Simulation summary

compound & symmetry & case & functional & remark & result \\
\hline
Ca$_{3}$Mg$_{2}$Ga$_{4}$ & C2/m & - & HSE06 & doubtful: it includes the strain energy of another functional's geometry & ΔE$_{f}$ -0.37 eV/atom \\
CrRhAs & P31m & Cu$_\text{Cr}$, sublattice concentration 1/9 & r²SCAN & not the ground state & ΔE$_{sub}$ 0.60 eV \\
PtAu$_{8}$Ag$_{6}$ & R$\bar{3}$ & - & PET-OMAD-S (machine-learned potential) & - & incompressibility 144 GPa \\
VWAsP & Pmn2$_{1}$ & (010) facet, 17.1 Å thick & r2SCAN+D3(BJ)-ATM & - & work function Φ 4.85 eV \\
Au$_{5}$In$_{6}$Sb$_{4}$ & P1 & V$_\text{Au}^{×}$ (site 4 of 5), 30 atoms per supercell & r²SCAN & - & density of states N(E) averaged over approximately E$_{F}$ ± 0.4 eV 0.368 states/eV per atom \\
Zr5Ru4Cu & P4/mmm & (110) surface, 6.8 Å film & PBEsol & - & specific surface energy 2.16 J/m^2 \\
BaMgH$_{4}$ & Cmcm & - & HSE06 & - & a 4.164 Å; b lattice parameter 13.66 Å; length of lattice vector c 5.671 Å; calculated density 3.410 g/cm3; average nearest-neighbor distance 2.048 Å; closest atom–atom distance 1.873 Å \\
SrGaN & P4/nmm & - & vdW-DF2 & doubtful: it includes the strain energy of another functional's geometry & ΔE$_{f}$ -0.70 eV/atom \\
Sc$_{2}$MnNi$_{2}$ & C2/m & Pt$_\text{Ni}$, sublattice concentration 1/12 & PBEsol & - & a 6.436 Å; b lattice parameter 7.659 Å; length of lattice vector c 4.034 Å; mean dopant–neighbour distance over the 10 closest atoms 2.689 Å; change in average atomic volume 1.518 % \\
Pt5Ni & P-62m & - & PET-OMat-S (machine-learned potential) & - & mean atomic volume 15.0 Å³/atom \\
GdTlSe$_{2}$ & R$\bar{3}$m & (11$\bar{2}$0) facet, 8.3 Å thick & PBEsol & - & VBM depth below vacuum 4.49 eV \\
HgZn$_{2}$S$_{2}$Se & R3m & (11$\bar{2}$0) facet, 7.9 Å thick & vdW-DF3-opt1 & - & VBM depth below vacuum 5.86 eV \\